First-principles data

| Formula | Space group | Case | Functional | Remark | Result |
|---|---|---|---|---|---|
| Ga4P2AsSb | P3m1 | uniaxially strained by -2% along [1-100] | GFN1-xTB (tight binding) | - | cell volume per atom 24.1 Å³ per atom |
| Sc2Cd2C | R-3m | - | PET-OMat-S (machine-learned potential) | - | G_VRH 23.79 GPa; isotropic Young's modulus in the Voigt–Reuss–Hill (VRH) scheme 63.01 GPa; second-order elastic constant C11 120.6 GPa; second-order elastic constant C12 47.65 GPa; second-order elastic constant C13 24.95 GPa; second-order elastic constant C33 106.8 GPa |
| W2Al2S7O | Imm2 | - | r2SCAN meta-GGA | - | ω_max(Γ) of the simulation cell 817.0 1/cm |
| Mg4Nb2O9 | P6_3/m | - | SevenNet-l3i5+D3(BJ) (machine-learned potential) | without LO-TO splitting | highest optical phonon frequency at Γ 807 1/cm |